BeBaAsH (No. 156); PBEsol+D3(BJ); volume 17 Å³ per atom